First-principles data

Formula & Symmetry & Method & Result & lab value \\
\hline
Ca$_3$C$_{18}$F$_2$ & Cm & r2SCAN+rVV10 & volume 10.2 Å³/atom & - \\
NdMgAlGeTe$_2$ & R$\bar{3}$m & r²SCAN & density 5.14 g/cm³; energy above competing phases 122 meV/atom & - \\
Rb2HfTe3 & P21/c & HSE & theoretical band gap 0.80 eV & - \\
NbFeSn(101) & Pnma & r²SCAN & work function 4.34 eV & - \\
Nb$_3$Mo$_7$ & C2/m & r²SCAN & formation energy -0.10 eV/atom & - \\
CdI2-type MnO$_2$ & - & r2SCAN+U & bulk modulus 59 GPa & MnO2 (phase not stated): bulk modulus 340 GPa (polycrystal, adiabatic, Birch-Murnaghan fit, initial density 4.31 g/cm3, shock-wave Hugoniot) \\
BaAg$_2$SiSe$_4$ & I$\bar{4}$2m & r²SCAN & formation energy -0.93 eV/atom & - \\
CaZnWO$_5$ & C2/m & r²SCAN & net magnetic moment 0.00 μB/atom & - \\